DFT results

compound & symmetry & case & method & remark & result \\
\hline
Mo2 N3 W1 & C2/m & +2% biaxial strain in the (001) plane & PET-MAD-S 1.6 (machine-learned potential) & - & E_strain 12.25 meV per atom; mean in-plane stress (negative in compression) 9.517 GPa \\
La1 O8 Ta2 Y1 & P2 & -0.8% uniaxial strain along [001] & PBEsol & - & E_strain 0.566 meV per atom; longitudinal stress in uniaxial tension (+) or compression (−) -1.644 GPa \\
As2 Bi2 Nb3 Ta1 & Pmm2 & +4.5% uniaxial strain along [001] & PBEsol & - & E_strain 14.10 meV per atom; longitudinal stress in uniaxial tension (+) or compression (−) 4.949 GPa \\
Ba2 Cu3 Lu1 O6 & P4/mmm & +0.8% uniaxial strain along [001] & PET-OMat-S (machine-learned potential) & - & E_strain 0.269 meV per atom; longitudinal stress in uniaxial tension (+) or compression (−) 0.755 GPa \\
rocksalt titanium(IV) carbide & - & +3% biaxial strain in the (111) plane & GFN1-xTB (tight binding) & - & E_strain 25.45 meV per atom; mean in-plane stress (negative in compression) 13.15 GPa \\
O8 Si1 Sn3 & Immm & +0.75% biaxial strain in the (001) plane & MACE-MPA-0 (machine-learned potential) & - & E_strain 1.793 meV per atom; mean in-plane stress (negative in compression) 3.294 GPa \\
Ga3 In1 N4 & P3m1 & +1% biaxial strain in the (0001) plane, other dimensions held & PBE & - & E_strain 2.886 meV per atom; mean in-plane stress (negative in compression) 3.526 GPa \\
Ga2SiO5 & Pnma & -2% biaxial strain in the (010) plane & PBE & - & E_strain 7.348 meV per atom; mean in-plane stress (negative in compression) -4.501 GPa \\
SnF2 (tin difluoride) & P41212 & +0.8% uniaxial strain along [100] & WC & doubtful: it includes the strain energy of another functional's geometry & E_strain 0.724 meV per atom \\
wurtzite carborundum & - & -1% uniaxial strain along [11-20] & GFN1-xTB (tight binding) & - & E_strain 1.259 meV per atom; longitudinal stress in uniaxial tension (+) or compression (−) -3.560 GPa \\
stannite copper zinc tin selenide & - & +1% biaxial strain in the (100) plane & PBEsol & - & E_strain 0.892 meV per atom; mean in-plane stress (negative in compression) 0.669 GPa \\
Ca1 O2 Sn1 & - & ultrathin sheet, -0.8% biaxial strain in its plane & PBE & - & E_strain 0.862 meV per atom; mean in-plane stress (σxx + σyy)/2 (negative in compression) -0.369 N/m \\
O9 Pb3 Ti2 Zr1 & P4mm & -1.2% biaxial strain in the (100) plane & PBE & - & E_strain 1.470 meV per atom; mean in-plane stress (negative in compression) -1.407 GPa \\
BN (boron nitride) & P-6m2 & +4.5% biaxial strain in the (0001) plane, other dimensions held & rev-vdW-DF2 & - & E_strain 108.1 meV per atom; mean in-plane stress (negative in compression) 39.55 GPa \\
Co4 Ge1 Si3 & R3 & +2% uniaxial strain along [11-20], other dimensions held & GFN1-xTB (tight binding) & - & E_strain 3.966 meV per atom; longitudinal stress in uniaxial tension (+) or compression (−) 5.314 GPa \\
rutile titanium(IV) oxide & - & +1.5% biaxial strain in the (100) plane & PET-MAD-S 1.6 (machine-learned potential) & - & E_strain 4.666 meV per atom; mean in-plane stress (negative in compression) 4.780 GPa \\